DFT results

rutile GeO2 (P42/mnm) by strained cells' levels (r²SCAN, without spin-orbit coupling) => electrons' deformation potential 13.7 eV